Simulation summary

At the r2SCAN meta-GGA level, neutral interstitial lithium in ordered Mg₀.₅Zn₁.₅SiO₄ (space group C2, #5) (pure-element reservoirs, 28-atom supercell) shows a formation energy of 1.33 eV.
According to DFT-LDA, the (001) face of ZrNiSi₂ (space group Cmcm, #63) (film 5.7 angstroms in thickness) (remark: doubtful: it includes the strain energy of another functional's geometry) has a surface energy of 1.91 J/m².
At the DFT-LDA level, tellurium on the antimony site (next to 3 Ga and 1 In) in ordered In₀.₁₂₅Ga₀.₈₇₅P₀.₇₅Sb₀.₂₅ (space group Pm, #6) (1 out of 4) shows a theoretical widest gap near the Fermi level of 0.245 eV and a theoretical gap between filled and empty levels of 0.000 eV.
At the r2SCAN meta-GGA level, hafnium on the barium site in BaLaSi₂ (space group P2₁/m, #11) (1 out of 8) shows a substitution energy of 1.64 eV.
According to MACE-MPA-0 (machine-learned potential), neutral interstitial oxygen in PtPd₅Ag₄ (space group P4/mmm, #123) (pure-element reservoirs, 40-atom supercell) has a formation energy of 1.01 eV.
According to TM, the (010) face of VCoNi₂Si₅ (space group Imm2, #44) (film 7.6 angstroms in thickness) has a work function of 4.79 eV.
At the HSE12s level, the (100) face of Ba₂Y₂Bi₂S (space group I4/mmm, #139) (film 5.2 angstroms in thickness) shows a work function of 2.43 eV.
According to HSE06 hybrid DFT, the (110) face of CaLa₂Zn (space group P4mm, #99) (film 7.7 angstroms in thickness) (remark: doubtful: it includes the strain energy of another functional's geometry) has a surface energy of 0.65 J/m².